Simulation summary

Q: What does SevenNet-0 (machine-learned potential) give for Al₂CuPt [P2₁, No. 4] (applied [100]–[010] shear of +1.2%)?
A: The energy relative to the unstrained cell is 0.196 meV/atom and the shear stress is 0.360 GPa.

Q: What does PET-MAD-S 1.6 (machine-learned potential) give for Al₂Ga₄P₅Sb [Pm, No. 6]?
A: The lowest optical phonon at the zone centre (negative if imaginary) is 57.32 cm⁻¹.